formula, space group, case, theory, computed VBM–CBM gap [eV]
ZrSi2GeO8, "P-1, No. 2", -, GW (G₀W₀@PBE), 4.6
MnFeNi, "P3m1, No. 156", uniaxially strained by -1.5% along [0001], DFT-PBE, 0.0
Ni3Sn2Sb2, "Cm, No. 8", "(001) biaxial strain, ε = +2%", DFT-PBE, 0.0
GeSi2C2, R3m, -, TPSS, 0.0
InAlS3, "Cm, No. 8", "under uniaxial strain of -3% in the [010] direction, other dimensions fixed", TASK, 1.7
Ge2Sc2Te5, "P-3m1, No. 164", "P-3m1 site ordering, fraction of unlike pairs = 14%", DFT-PBE, 0.0
KBiTe2, "R-3m, No. 166", "(0001) biaxial strain, ε = -0.8%", HSE06@PBE, 1.7
Sc2InN3, "P4/mmm, No. 123", uniaxially strained by +1.5% along [001], DFT-PBE, 0.3